DFT results

r2SCAN+rVV10 predicts that orthorhombic C8H10Li4O13 in C2221 has an electron DOS mass mde of 3.6 m0, an effective DOS Nc (T = 300 K) of 1.7e+20 per cm³, a gap to the next-higher conduction band of 0.00 eV, a hole effective mass mp* of 11 m0, a valence band DOS mass of 13 m0 and a Nv at 300 K of 1.2e+21 per cm³. r2SCAN+rVV10 predicts that cubic Pb4Cs3Cl12 in Im-3 has a reflectance at 450 nm of 10 %, a reflectance at 550 nm of 10 %, a reflectance at 633 nm of 8 % and a reflectance at 650 nm of 8 %.